Simulation summary

## Pt2Co7La3 (R-3m, No. 166)
r²SCAN results
ΔEf: -0.17 eV per atom

## C6H20N2O9Pt (P-1)
r2SCAN+rVV10 results
ΔEf: -0.65 eV per atom

## Co3TiSc2 (Cmmm, No. 65)
r²SCAN results
ΔEf: -0.34 eV per atom

## C16H17BrO4 (P21, No. 4)
r2SCAN+rVV10 results
ΔEf: -0.23 eV per atom

## Ni2ZnSe3 (P-3m1, No. 164)
r²SCAN results
ΔEf: -0.32 eV per atom

## Cd6Sr11Sb12 (C2/m, No. 12)
r2SCAN+rVV10 results
ΔEf: -0.99 eV per atom

## In2Rb4S5 (P-1, No. 2)
r2SCAN+rVV10 results
ΔEf: -1.24 eV per atom

## Ir9NiCr2 (P4/mmm, No. 123)
r²SCAN results
ΔEf: -0.15 eV per atom

## UCe2Se4 (I-42d, No. 122)
r2SCAN+rVV10 results
ΔEf: -1.99 eV per atom

## LuBiO4 (I41/a)
r²SCAN results
ΔEf: -2.17 eV per atom

## C11H11BrO2S (Cc, No. 9)
r2SCAN+rVV10 results
ΔEf: -0.14 eV per atom

## SnIn2AgBa (Imm2, No. 44)
r²SCAN results
ΔEf: -0.46 eV per atom

## In2Au3Ba8 (Cmmm, No. 65)
r²SCAN results
ΔEf: -0.52 eV per atom

## Ni7Si2Sb (I4/mmm)
r²SCAN results
ΔEf: -0.30 eV per atom

## Ir7Ca3B2 (R-3m, No. 166)
r²SCAN results
ΔEf: -0.53 eV per atom

## MgSb4Se7 (C2/m, No. 12)
r2SCAN+rVV10 results
ΔEf: -0.47 eV per atom